Simulation summary

dissociation of RuCl3(NH2) into RuCl2(NH2) and Cl in the gas phase | PBE0-D3(BJ)//ωB97X-D3(BJ) (remark: not checked against measurements) | bond strength (BDE, 0 K): 2.66 eV
gas-phase dissociation SnMeCl2 → SnMeCl + Cl | PBE0-D3(BJ)//ωB97X-D3(BJ) (remark: not checked against measurements) | bond strength (BDE, 0 K): 2.59 eV
gas-phase dissociation CoCl2(tmeda) → CoCl2 + tmeda, tmeda: tetramethylethylenediamine | r2SCAN-D4//ωB97X-D3(BJ) (remark: not checked against measurements) | bond strength (BDE, 0 K): 2.23 eV
gas-phase W(CO)2(PH3) fragmentation yielding W(CO)2 and PH3 | r2SCAN-D4//ωB97X-D3(BJ) (remark: not checked against measurements) | bond strength (BDE, 0 K): 2.03 eV
dissociation of PHF2 into PHF and F in the gas phase | ωB97M-V//ωB97X-D3(BJ) (remark: not checked against measurements) | bond strength (BDE, 0 K): 5.24 eV
gas-phase Zr(OH)4 fragmentation yielding Zr(OH)3 and OH | r2SCAN-D4//ωB97X-D3(BJ) (remark: not checked against measurements) | bond strength (BDE, 0 K): 5.24 eV
gas-phase dissociation GeMe3(NH2) → GeMe2(NH2) + CH3 | ωB97M-V//ωB97X-D3(BJ) (remark: not checked against measurements) | bond strength (BDE, 0 K): 3.32 eV
gas-phase dissociation AlCl(OtBu) → AlCl + OtBu | B2GP-PLYP-D3(BJ)//ωB97X-D3(BJ) (remark: not checked against measurements) | bond strength (BDE, 0 K): 3.01 eV
gas-phase SnF4(CO) fragmentation yielding SnF4 and CO | B2GP-PLYP-D3(BJ)//ωB97X-D3(BJ) (remark: not checked against measurements) | bond strength (BDE, 0 K): 0.26 eV
reaction Sn(CF3)(g) → Sn(g) + CF3(g) | ωB97M-V//ωB97X-D3(BJ) (remark: not checked against measurements; an atom's spin-orbit lowering may be too small) | bond strength (BDE, 0 K): 2.37 eV
gas-phase dissociation GaMe(NH3) → Ga(NH3) + CH3 | B2GP-PLYP-D3(BJ)//ωB97X-D3(BJ) (remark: not checked against measurements) | bond strength (BDE, 0 K): 2.59 eV
the gas-phase dissociation ReO2Cl2 → ReOCl2 + O | ωB97M-V//ωB97X-D3(BJ) (remark: not checked against measurements) | bond strength (BDE, 0 K): 5.43 eV
gas-phase dissociation HfCpH → HfCp + H | B2GP-PLYP-D3(BJ)//ωB97X-D3(BJ) (remark: not checked against measurements; a ground state's spin is unsure; a structure keeps a stray imaginary mode; spin-contaminated) | bond strength (BDE, 0 K): 3.03 eV
gas-phase SnCl(OH)2 fragmentation yielding SnCl(OH) and OH | PBE0-D3(BJ)//ωB97X-D3(BJ) (remark: not checked against measurements) | bond strength (BDE, 0 K): 1.76 eV
gas-phase dissociation iPr → CH3CH + CH3, parent molecule: isopropyl radical | CCSD(T)//ωB97X-D3(BJ) (remark: not checked against measurements; a ground state's spin is unsure) | bond strength (BDE, 0 K): 4.16 eV
dissociation of Ti(O)H into TiH and O in the gas phase | B2GP-PLYP-D3(BJ)//ωB97X-D3(BJ) (remark: not checked against measurements) | bond strength (BDE, 0 K): 7.17 eV